DFT results

orthorhombic GeS (Pnma) by optB88-vdW (remark: doubtful) → average electron effective mass 0.32 m_e
LiAgIn2Te4 (I-4), Na incorporated on the Li sublattice, 1 out of 4 by PET-MAD-S 1.6+D3(BJ) (machine-learned potential) → substitution energy E_sub 0.39 eV
MgHg2STe2 (P3m1), vanadium incorporated on the Mg sublattice, 1 out of 4 by DFT-PBEsol (remark: doubtful: the moment doesn't fit the electron count, so bands are partly filled on this k-mesh) → net μ_spin per cell 2.112 μ_B, max. atomic spin moment ms 1.907 μ_B
Ta2NbSe2Te4 (Cm), neutral Se-on-Ta antisite (6-fold site), 27-atom cell by PBE+D3(BJ) → D(E) averaged from about 0.4 eV below to about 0.4 eV above EF 0.414 states/eV per atom
zinc-blende CdTe (F-43m) by DFT-PBE → Voigt-Reuss-Hill Poisson ratio ν_VRH 0.333, longitudinal sound speed in the polycrystalline material 3.111 km s⁻¹, aggregate shear-wave velocity VS 1.557 km s⁻¹, θD^el 157.1 K [observed: Poisson's ratio = 0.4, longitudinal speed of sound = 3.08 km/s, transverse speed of sound = 1.7 km/s (zincblende, 300 K), Debye temperature = 160 K (zincblende, calorimetric, low-temperature limit)]
SiH (P-3m1), 2D slab, 4-layer by HSE06@PBE → calculated electronic band gap 2.78 eV
W2GeSi3 (Cmmm), (010) facet, film thickness 7.9 Å by r2SCAN+SOC → D(E) averaged from about 0.2 eV below to about 0.2 eV above EF 0.470 states/eV per atom
VMn (Pm-3m), neutral V-on-Mn antisite, 32-atom cell by SCAN (remark: doubtful: the average over energy may be far from the value at the Fermi level itself, and can even change the other way) → D(E) averaged from about 0.4 eV below to about 0.4 eV above EF 0.416 states/eV per atom
SnGe7 (Amm2), Sb incorporated on the Sn sublattice, 1 out of 4 by DFT-r2SCAN (remark: doubtful) → D(E) averaged from about 0.4 eV below to about 0.4 eV above EF 0.117 states/eV per atom
InS (P63/mmc), sheet, 1 layer by PBE0@PBE → calculated minimum direct energy gap 3.428 eV [observed: bulk InS (β, orthorhombic): smallest direct gap = 2.58 eV]
HfTiGe2Si2 (F222), (110) facet, film thickness 8.7 Å by DFT-PBE → average nearest-neighbor distance ⟨dNN⟩ 2.588 angstrom, extent of the slab's atomic coordinates along the surface normal 7.718 angstrom, shortest interatomic distance 2.533 angstrom
WTiO4 (Cmmm), (010) surface, 10.4 Å film by DFT (LDA) (remark: doubtful: it includes the strain energy of another functional's geometry) → surface formation energy 1.08 J/m²
GeSi2C2Sn (I-4m2), Bi incorporated on the Sn sublattice, 1 out of 5 by DFT-PBEsol → D(E) averaged from about 0.4 eV below to about 0.4 eV above EF 0.178 states/eV per atom
Hf3C2N (Immm), (010) facet, film thickness 4.6 Å by AM05 (remark: doubtful) → D(E) averaged from about 0.2 eV below to about 0.2 eV above EF 0.201 states/eV per atom
In2SeS (Pmn21), (100) surface, 4.1 Å film by PET-OMat-S (machine-learned potential) → surface formation energy 0.20 J/m²
LiOH (P4/nmm), 2D slab, 2-layer by HSE06@PBE → calculated electronic band gap 5.56 eV
cubic antiperovskite Mn3AgN by DFT-r2SCAN → total magnetic moment per atom 2.17 μ_B/atom
Al4Sb3As (P-43m), neutral Sb-on-Al antisite, cell size N_atoms = 32 by DFT (LDA) → calculated widest band gap in the vicinity of the Fermi level 0.248 eV, calculated occupied-unoccupied gap 0.248 eV
HfZr2TiO8 (C222) by WC (remark: doubtful) → harmonic average of the effective mass of holes over crystal directions 2.761 m_e
corundum-type Ti2O3, (0001) facet, film thickness 9.3 Å by DFT-PBEsol → E_vac − EF 3.20 eV [observed: Ti2O3 (R-3c): work function = 3.9 eV (single crystal, (10-12) face, UHV cleaved)]
ScTaRu2Si2 (Pmn2_1), (100) facet, film thickness 8.0 Å by DFT-PBE → calculated electronic band gap 0.00 eV
V2Al5 (P4/mbm), (100) facet, film thickness 13.4 Å by WC → calculated electronic band gap 0.00 eV
AlGaPAs (Pmc2_1) by vdW-DF → E_form -0.54 eV atom⁻¹
CdZnSSe (R3m) by MACE-MPA-0 (machine-learned potential) → cell volume per atom 24.8 A^3/atom